Calculations on the Ge_i× defect in hexagonal Nb5Ge3 (Ge-rich limit, 32-atom supercell) with LDA (remark: doubtful: it includes the strain energy of another functional's geometry) yield a ΔEf of -1.63 eV.